DFT results

crystal & symmetry & case & theory & remark & result & measured \\
\hline
Fe$_4$PtNi$_3$ & P4/mmm & - & DFT (r2SCAN) & doubtful: it includes the strain energy of another functional's geometry & heat of formation -0.16 eV per atom & - \\
WMoGeSi$_3$ & Cm & (001) plane strained biaxially by +1% & PET-MAD-S 1.6 (machine-learned potential) & - & V/N 13.9 Å^3/atom & - \\
CuAu-ordered GaAlAs2 & P-4m2 & -1.5% biaxial strain in the (001) plane & DFT (PBE) & - & (001) out-of-plane strain 1.337 % & - \\
CsKBr2 & P-3m1 & - & DFT (PBEsol) & - & directionally averaged hole effective mass (harmonic mean) 1.394 m_e; shear modulus (VRH average) 6.11 GPa; Hill Young's modulus E$_H$ 15.92 GPa; single-crystal elastic constant C11 18.20 GPa; single-crystal elastic constant C12 10.57 GPa & - \\
RuCo$_3$PdSi$_{10}$ & Cm & at a pressure of 12 GPa & DFT (PBEsol) & - & V/N 12.7 Å^3/atom & - \\
NiCoIn & P6$_3$/mmc & at a pressure of 16 GPa & revPBE & doubtful & largest local magnetic moment (spin contribution) 0.441 μ_B & - \\
Hf$_3$ZrO$_8$ & P1 & - & SevenNet-0 (machine-learned potential) & without LO-TO splitting & highest optical phonon frequency at Γ 704 cm^-1 & - \\
Co$_2$RuSi & Fm$\bar{3}$m & - & PET-OMat-S (machine-learned potential) & doubtful: the cell is unstable against strain in DFT & single-crystal elastic constant C11 122.3 GPa; single-crystal elastic constant C12 233.4 GPa; single-crystal elastic constant C44 55.88 GPa & - \\
Cd5Se2Te3 & I-4m2 & at 4 GPa & hybrid DFT (HSE06) & - & calculated band gap E$_g$ 1.50 eV & CdSe0.4Te0.6 (alloy) at ambient pressure: band gap = 1.32 eV (minimum of gap versus composition) \\
R8 Si & R-3 & +1% biaxial strain in the (0001) plane & SevenNet-0 (machine-learned potential) & without LO-TO splitting & highest optical phonon frequency at Γ 332 cm^-1 & unstrained Si (diamond, Fd-3m): highest zone-centre phonon = 520.2 cm⁻¹ (single crystal, 298 K, Raman scattering) \\
Ga$_3$AlP$_3$As & Cm & - & DFT (PBEsol) & - & V/N 20.8 Å^3/atom & - \\
Sn4S2SeTe & Pm & +1% biaxial strain in the (100) plane & PBE0@PBE & - & calculated direct band gap 1.843 eV & - \\
Al4Sb3P & Amm2 & Imm2 order & DFT (PBEsol) & - & ΔE relative to the P$\bar{4}$3m configuration 9.590 meV atom⁻¹ & - \\
RuPtPdNi & Pmmm & with the lattice vectors of FePtPdNi & DFT (PBEsol) & - & density of states within about 0.2 eV of the Fermi energy 1.508 states/eV per atom; Fermi velocity averaged over the Fermi surface 2.865 10⁵ m/s; largest local magnetic moment (spin contribution) 0.000 μ_B & - \\
monoclinic InSe & - & at a pressure of 0.5 GPa & PBEsol+D3 & doubtful: this method may have relaxed the cell to another structure than the given one & lowest optical phonon frequency at Γ (imaginary shown as negative) 23.47 cm^-1 & - \\
VFeP$_2$S$_6$ & C2 & - & DFT (r2SCAN) & - & largest local magnetic moment (spin contribution) 3.284 μ_B & - \\
In$_3$GaAlN$_5$ & R3m & - & PET-OMat-S (machine-learned potential) & - & bulk modulus 136 GPa & - \\
GaAlP$_2$ & Pmc2$_1$ & - & DFT (PBEsol) & - & CBM effective mass 0.31 m_e & - \\
zinc-blende HgSe & F-43m & +4.5% biaxial strain in the (001) plane & PBE+D3 & - & lowest optical phonon frequency at Γ (imaginary shown as negative) 109.4 cm^-1 & - \\
CoAgAs4 & P21/c & - & SCAN & - & density of states within about 0.4 eV of the Fermi energy 0.412 states/eV per atom & - \\
rock-salt MgSe & Fm-3m & - & DFT (PBEsol) & without LO-TO splitting & highest optical phonon frequency at Γ 191 cm^-1 & - \\
In$_2$NiAg$_2$Cu$_7$ & Pmm2 & - & DFT-LDA & - & V/N 13.2 Å^3/atom & - \\
Hf2Ti3N5 & R-3m & +1% biaxial strain in the (0001) plane & PET-MAD-S 1.6 (machine-learned potential) & - & V/N 10.5 Å^3/atom & - \\
Hf$_2$TaNbC$_4$ & Imm2 & - & PET-OMAD-S (machine-learned potential) & - & heat of formation -0.87 eV per atom & - \\